Q: What does scalar-relativistic CCSD(T) give for the Ga + Tc system (two neutral atoms in free space) (pair energy minus the sum of the isolated-atom energies, lowest state found) (remark: not checked against measurements)?
A: The interaction energy (2.2 Å apart) is -1.067 eV.